Computed values

Crystal & Space group & Case & Theory & Cubic anharmonic force as a percentage of the harmonic force at classical thermal displacements & Percentage share of four-phonon interactions in the scattering of heat-conducting phonons & Coherences' conductivity κ$_C$ as a percentage of total lattice thermal conductivity \\
\hline
Ga2TeSe2 & Cc & at 300 K & r²SCAN+rVV10 & 18 & 21 & 2 \\
Sr$_5$Mn$_5$O$_{13}$ & P4/m, tetragonal & at 300 K & r²SCAN+U & 16 & 6 & 14 \\
Ba$_2$SiO$_4$ & P2$_1$/m, monoclinic & at 300 K & r²SCAN & 15 & 19 & 17 \\
Gd$_3$WO$_6$Cl$_3$ & P6$_3$/m, hexagonal & at 600 K & r²SCAN & 19 & 12 & 35 \\
4H-PbI$_2$ & P6$_3$mc, hexagonal & at 300 K & r²SCAN+rVV10 & 27 & 21 & 8 \\
orthorhombic LiMgN & - & at 300 K & r²SCAN & 15 & 9 & 7 \\
Ca$_2$Mg(BO$_3$)$_2$ & C2/m, monoclinic & at 600 K & r²SCAN & 19 & 27 & 35 \\
sodalite-type Li$_4$Ga$_3$Si$_3$O$_{12}$Cl & - & at 600 K & r²SCAN & 21 & 12 & 16 \\
CuPS$_3$ & P4$_2$/mnm, tetragonal & at 600 K & r²SCAN & 26 & 29 & 13 \\
Y$_4$Te$_2$SeS$_4$ & C2/m, monoclinic & at 600 K & r²SCAN+rVV10 & 25 & 20 & 14 \\
Fe-langasite Sr$_3$Fe$_3$TaSi$_2$O$_{14}$ & - & at 300 K & r²SCAN+U & 16 & 17 & 43 \\
Li$_8$SnO$_6$ & R-3, rhombohedral & at 300 K & r²SCAN & 18 & 10 & 16 \\